Simulation summary

MoSr2OS3 (P1) by DFT (r2SCAN) => density 4.07 g/cm³, energy above competing phases 107 meV/atom, cohesive energy 4.97 eV/atom, states at Fermi level 0.10 per eV per atom
Mn2Ca2C3 (C2/m) by DFT (r2SCAN) => density 3.94 g/cm³, energy above competing phases 108 meV/atom, cohesive energy 4.87 eV/atom, states at Fermi level 0.39 per eV per atom
TaMg2O4 (P1) by DFT (r2SCAN) => density 6.17 g/cm³, energy above competing phases 91 meV/atom, cohesive energy 6.15 eV/atom
FeY4As4O (R-3m) by r²SCAN+rVV10 => density 6.19 g/cm³, energy above competing phases 356 meV/atom, cohesive energy 5.28 eV/atom, states at Fermi level 0.28 per eV per atom
BiY3O6 (I4_1/acd) by r²SCAN+rVV10 => density 6.36 g/cm³, energy above competing phases 21 meV/atom, cohesive energy 6.53 eV/atom
SnAlInO5 (P-1) by r²SCAN+rVV10 => density 5.79 g/cm³, energy above competing phases 78 meV/atom, cohesive energy 5.32 eV/atom
wurtzite magnesium selenide by r²SCAN+rVV10 => density 3.29 g/cm³, energy above competing phases 19 meV/atom, cohesive energy 3.71 eV/atom [experiment: MgSe (cubic): density 4.2 g/cm³; MgSe (phase not stated): cohesive energy 662 kJ/mol (heats of formation)]
TaWMn3Ge (P63mc) by DFT (r2SCAN) => density 12.35 g/cm³, energy above competing phases 75 meV/atom, cohesive energy 5.01 eV/atom, states at Fermi level 0.69 per eV per atom
Cu9Ge7Mo4Te20 (P-1), no spin by r²SCAN+rVV10 => density 6.47 g/cm³, cohesive energy 3.60 eV/atom, states at Fermi level 0.138 per eV per atom
RhCu2O2F (P-1) by r²SCAN+U => density 6.53 g/cm³, energy above competing phases 34 meV/atom, states at Fermi level 0.04 per eV per atom
Hf6Ge (I4/mmm) by DFT (r2SCAN) => density 12.18 g/cm³, energy above competing phases 196 meV/atom, cohesive energy 6.12 eV/atom, states at Fermi level 0.84 per eV per atom
NaNbO3 (I4/m) by DFT (r2SCAN) => density 3.45 g/cm³, energy above competing phases 139 meV/atom, cohesive energy 5.81 eV/atom [experiment: NaNbO3 (lueshite, Pbcm): density 4.575 g/cm³ (X-ray density)]
Ga6B (P1) by DFT (r2SCAN) => density 5.80 g/cm³, energy above competing phases 70 meV/atom, cohesive energy 3.25 eV/atom, states at Fermi level 0.17 per eV per atom
hexagonal InFeO3 by DFT (r2SCAN) => density 6.19 g/cm³, energy above competing phases 13 meV/atom, cohesive energy 4.87 eV/atom
Cu4Ni3Si6 (P-4m2), spin polarization neglected by DFT (r2SCAN) => density 6.00 g/cm³, cohesive energy 4.50 eV/atom, states at Fermi level 0.289 per eV per atom
RaNaP (Pnma) by DFT (r2SCAN) => density 5.14 g/cm³, energy above competing phases -59 meV/atom, cohesive energy 2.85 eV/atom
ZnTa2N4 (P212121) by DFT (r2SCAN) => density 9.59 g/cm³, energy above competing phases 25 meV/atom, cohesive energy 6.22 eV/atom
Co2BiYSe5 (P2_1/m) by r²SCAN+rVV10 => density 5.96 g/cm³, energy above competing phases 81 meV/atom, cohesive energy 4.16 eV/atom, states at Fermi level 0.18 per eV per atom
Cu2BeGeSe4 (I-4) by r²SCAN+rVV10 => density 5.45 g/cm³, energy above competing phases 7 meV/atom, cohesive energy 3.83 eV/atom
PdCuAgO2 (P2) by DFT (r2SCAN) => density 8.05 g/cm³, energy above competing phases 111 meV/atom, cohesive energy 3.77 eV/atom, states at Fermi level 0.24 per eV per atom
SbAsSe4 (Cm) by r²SCAN+rVV10 => density 5.58 g/cm³, energy above competing phases 43 meV/atom, cohesive energy 2.91 eV/atom
Sr3GeO5 (P4/ncc), spin polarization neglected by DFT (r2SCAN) => density 4.96 g/cm³, cohesive energy 5.40 eV/atom
ZnSnMo2O6 (R3) by r²SCAN+U => density 6.59 g/cm³, energy above competing phases 67 meV/atom
Ir2Ni2S5 (I-4) by r²SCAN+rVV10 => density 7.62 g/cm³, energy above competing phases 1 meV/atom, cohesive energy 5.00 eV/atom, states at Fermi level 0.45 per eV per atom